With HSE06 hybrid DFT, we obtain for TaIr2Cu [I4/mmm] a bulk modulus of 286 GPa. Calculations on Ba2Mg3Al [R-3m] with GGA-PBEsol yield a bulk modulus of 28 GPa. Calculations on NaLiNb2O4 [P-3m1] (1/1 superlattice) with PET-MAD-S 1.6 (machine-learned potential) yield a bulk modulus of 136 GPa. With HSE06 hybrid DFT, we obtain for LaNiRuSn2 [I-4m2] a bulk modulus of 105 GPa.